{"compound": "amorphous In-Ga-Zn-O (In:Ga:Zn = 2:1:3)", "system": "Zn atom (bonded to 4 O at 1.91 to 2.07 Å), no defects, quench #3", "method": "r²SCAN with semicore states", "remark": "such values missed their lab check; a learned potential made the glass; the sign means little, as η is near 1", "⁶⁷Zn NMR quadrupolar coupling parameter C_Q [MHz]": 18.7}